Calculated properties

r2SCAN+rVV10 gives an unsupported w-GaN(0001) film (P6_3mc, 7 cation layers) (2 × 2, OH⁻ and H⁺ adsorbed on the positive and negative faces respectively, 3 of each per cell, 1 Al for Ga per 35 Å² cell in the middle layers) (remark: not checked against measurements) an ECN_av(Al) of 4.0, an avg. bond length (Al) of 1.897 Å, an average q_Bader(Al) of 2.42 e and an average change in bond vectors far from the dopants of 0.00 Å. r2SCAN+rVV10 gives a free-standing TiO2(110) thin film (rutile, P42/mnm, 6 cation layers) (2×1 cell, bare, 1 Al_Ti + 1 H_i per 38 Å² cell, dopants in the outermost cation layer) (remark: not checked against measurements) an ECN_av(Al) of 4.9, an avg. bond length (Al) of 1.881 Å, an average q_Bader(Al) of 2.50 e, a d_min(Al–H) of 3.25 Å and an average change in bond vectors far from the dopants of 0.01 Å.